We ran r²SCAN+U on CoPt2O3 (C2) and found that its density is 12.08 g/cm³ and its states at Fermi level is 0.094 per eV per atom.

When CdSnSeBr2 (Cmcm) is calculated with G₀W₀@r²SCAN, before the exciton, the computed band gap by G0W0, before the exciton is 3.28 eV.